{"compound": "YP3O9", "space_group": "Cc", "system": "conduction electrons", "method": "HSE06+SOC", "thermopower at 300 K for a doping level of 1e+18 cm⁻³ [uV/K]": -417, "thermopower at 300 K for a doping level of 1e+19 cm⁻³ [uV/K]": -225, "thermopower at 300 K for a doping level of 1e+20 cm⁻³ [uV/K]": -75}
{"compound": "Ca4SnS5 (calcium tin sulfide)", "space_group": "I4", "system": "conduction electrons", "method": "r²SCAN+SOC", "thermopower at 300 K for a doping level of 1e+18 cm⁻³ [uV/K]": -512, "thermopower at 300 K for a doping level of 1e+19 cm⁻³ [uV/K]": -316, "thermopower at 300 K for a doping level of 1e+20 cm⁻³ [uV/K]": -140, "thermopower at 300 K for a doping level of 1e+21 cm⁻³ [uV/K]": -72}
{"compound": "Na3AlAs2 (sodium aluminum arsenide)", "space_group": "Ibam", "system": "conduction electrons", "method": "HSE06+SOC", "thermopower at 300 K for a doping level of 1e+18 cm⁻³ [uV/K]": -265, "thermopower at 300 K for a doping level of 1e+19 cm⁻³ [uV/K]": -102, "thermopower at 300 K for a doping level of 1e+20 cm⁻³ [uV/K]": -64}
{"compound": "Sr5As4", "space_group": "Cmce", "system": "holes", "method": "HSE06+SOC", "thermopower at 300 K for a doping level of 1e+18 cm⁻³ [uV/K]": 537, "thermopower at 300 K for a doping level of 1e+19 cm⁻³ [uV/K]": 338, "thermopower at 300 K for a doping level of 1e+20 cm⁻³ [uV/K]": 143, "thermopower at 300 K for a doping level of 1e+21 cm⁻³ [uV/K]": 14}
{"compound": "Mg3NF3", "space_group": "Pm-3m", "system": "mobile holes (h⁺)", "method": "r²SCAN+SOC", "thermopower at 300 K for a doping level of 1e+18 cm⁻³ [uV/K]": 675, "thermopower at 300 K for a doping level of 1e+19 cm⁻³ [uV/K]": 477, "thermopower at 300 K for a doping level of 1e+20 cm⁻³ [uV/K]": 283, "thermopower at 300 K for a doping level of 1e+21 cm⁻³ [uV/K]": 115}
{"compound": "AuGa5Te8 (gold gallium telluride)", "space_group": "C2", "system": "mobile holes (h⁺)", "method": "r²SCAN+SOC", "remark": "The undoped crystal's own electrons and holes change the coefficient by 10 μV/K or more up to 10¹⁸ per cm³ at 300 K, up to 10¹⁹ at 600 K and up to 10²⁰ at 900 K, and the second set's often at heavier doping and lower temperature too. Those values, of which some even have their sign reversed, hang on the gap, and on giving electrons and holes the same relaxation time. r2SCAN usually makes a gap too narrow. HSE06 gives these bands a gap of 0.44 eV", "thermopower at 300 K for a doping level of 1e+18 cm⁻³ [uV/K]": 191, "thermopower at 300 K for a doping level of 1e+19 cm⁻³ [uV/K]": 220, "thermopower at 300 K for a doping level of 1e+20 cm⁻³ [uV/K]": 121, "thermopower at 300 K for a doping level of 1e+21 cm⁻³ [uV/K]": 29}
{"compound": "SrCaZnSb2 (strontium calcium zinc antimonide)", "space_group": "Cmc2_1", "system": "conduction electrons", "method": "r²SCAN+SOC", "remark": "The undoped crystal's own electrons and holes change the coefficient by 10 μV/K or more up to 10¹⁹ per cm³ at 600 K and up to 10¹⁹ at 900 K, and the second set's often at heavier doping and lower temperature too. Those values hang on the gap, and on giving electrons and holes the same relaxation time. r2SCAN usually makes a gap too narrow. HSE06 gives these bands a gap of 0.42 eV", "thermopower at 300 K for a doping level of 1e+18 cm⁻³ [uV/K]": -382, "thermopower at 300 K for a doping level of 1e+19 cm⁻³ [uV/K]": -194, "thermopower at 300 K for a doping level of 1e+20 cm⁻³ [uV/K]": -59}
{"compound": "alpha-MoHg2O4", "system": "conduction electrons", "method": "HSE06+SOC", "thermopower at 300 K for a doping level of 1e+18 cm⁻³ [uV/K]": -575, "thermopower at 300 K for a doping level of 1e+19 cm⁻³ [uV/K]": -378, "thermopower at 300 K for a doping level of 1e+20 cm⁻³ [uV/K]": -191, "thermopower at 300 K for a doping level of 1e+21 cm⁻³ [uV/K]": -58}